formula	system	method	remark	maximum cross-section σ_max of the 1st of 3 O K-edge absorption peaks [Mb]	O K-edge XAS intensity at the top of peak 2 of 3 (as a cross section) [Mb]	O K-edge XANES intensity at the top of peak 3 of 3 (as a cross section) [Mb]
InGaZnO4 in the amorphous phase	O atom (neighbours Zn at 1.89 Å (which has 4 O), Zn at 1.91 Å (4 O), In at 2.11 Å (6 O)), no defects, quench #4, broadening = 1 eV, energy calibrated to expt. ZnO peak	r²SCAN with a full core hole	not checked against measurements; a learned potential made the glass	1.01	0.57	0.32